Calculated properties

InGaZnO4 quenched into the amorphous state at 270 K ps⁻¹, O atom (bonded to 2 In and 2 Zn; 3.52 Å from the defect) at interstitial H (charge -1; as a hydroxyl; nearest metals Zn at 2.5 Å, Ga at 2.6 Å, Zn at 2.6 Å, Ga at 2.8 Å and In at 2.8 Å) | HSE06 on r²SCAN geometries (remark: such values missed their lab check; a learned potential made the glass; it may ionize in a larger cell; metals trap two of the electrons, and in HSE06 such forms are almost never as stable as charge +1) | NQCC C_Q for ¹⁷O 2.08 MHz